Computed values

## Ti2Pd2Au2InAl (P-4m2)
DFT (r2SCAN) results
imaginary part of the dielectric constant due to interband transitions at 3 eV: 15
imaginary part of the dielectric constant due to interband transitions at 5 eV: 9.9